Task: estimate the LDA (VWN) result for Li2YLuPt2Ge2 (P-4m2) (remark: doubtful: it includes the strain energy of another functional's geometry).
Answer: energy of mixing from LiLuPtGe and LiYPtGe in the F-43m structure 0.402 meV/atom